Calculated properties

crystal & space group & case & theory & result \\
\hline
TeSe & P1 & F on Se's site, site 1a at 0.5 0.23 0.68 & r2SCAN+rVV10 with HSE06 band edges & transition level ε(+/0) measured from the VBM 0.45 eV; transition level ε(+/0) measured down from the CBM 0.57 eV; transition level ε(0/-) measured from the VBM 0.53 eV; transition level ε(0/-) measured down from the CBM 0.48 eV \\
orthorhombic NaTa3O8 & Ibam & Ti-for-Ta substitution (Ti_Ta), site 8j at 0.24 0.26 0 & HSE & transition level ε(+/-) measured from the VBM 1.21 eV; transition level ε(+/-) measured down from the CBM 3.02 eV \\
laurionite-type Ba(OH)I & - & vacant O site (Va_O) & r2SCAN+rVV10 with HSE06 band edges & transition level ε(2+/0) measured from the VBM 1.43 eV; transition level ε(2+/0) measured down from the CBM 3.84 eV \\
beta-CdP2 & - & Si-for-P substitution (Si_P), site 8b at 0.19 0.71 0.43 & HSE & transition level ε(+/0) measured from the VBM 0.17 eV; transition level ε(+/0) measured down from the CBM 1.97 eV; transition level ε(0/-) measured from the VBM 0.71 eV; transition level ε(0/-) measured down from the CBM 1.43 eV \\
monoclinic Ca4Al2Si2O11 & C2 & Ti-for-Al substitution (Ti_Al) & r2SCAN with HSE06 band edges & transition level ε(+/0) measured from the VBM 4.25 eV; transition level ε(+/0) measured down from the CBM 2.32 eV; transition level ε(0/-) measured from the VBM 5.54 eV; transition level ε(0/-) measured down from the CBM 1.02 eV; transition level ε(-/2-) measured from the VBM 6.11 eV; transition level ε(-/2-) measured down from the CBM 0.46 eV \\
polar orthorhombic HfO2 & Pca2_1 & vacancy–Al complex (Va_O–Al_Hf) & r²SCAN & transition level ε(2+/+) measured from the VBM 0.06 eV; transition level ε(+/0) measured from the VBM 3.25 eV; transition level ε(0/-) measured from the VBM 3.66 eV; transition level ε(-/3-) measured from the VBM 4.91 eV \\
α-Si3N4 & - & vacant N site (Va_N), site 2a at 0 0 0.29 & r2SCAN with HSE06 band edges & transition level ε(+/0) measured from the VBM 2.65 eV; transition level ε(+/0) measured down from the CBM 3.49 eV; transition level ε(0/-) measured from the VBM 3.26 eV; transition level ε(0/-) measured down from the CBM 2.87 eV; transition level ε(-/2-) measured from the VBM 5.08 eV; transition level ε(-/2-) measured down from the CBM 1.05 eV \\
Si & - & Zn–N complex (Zn_Si–N_Si) & r²SCAN & transition level ε(0/-) measured from the VBM 0.09 eV \\